Simulation summary

With PBE, we obtain for InBAsSb (Pmm2) a minimum optical phonon frequency ω_min at the Γ point (imaginary modes negative) of 37.14 1/cm.
With r2SCAN, we obtain for Sn3GeO8 (Cmmm) a minimum optical phonon frequency ω_min at the Γ point (imaginary modes negative) of 124.5 1/cm.
With PET-OMat-S (machine-learned potential), we obtain for HfSnS4 (P21/m) a minimum optical phonon frequency ω_min at the Γ point (imaginary modes negative) of 34.53 1/cm.
Calculations on α-molybdenum diboride (No. 191) (shear strain of +0.75% between the [0001] and [11-20] directions) with r2SCAN (remark: doubtful: differences from other cells or methods may come from unequal k-meshes, smearings or other settings) yield a minimum optical phonon frequency ω_min at the Γ point (imaginary modes negative) of 282.0 1/cm.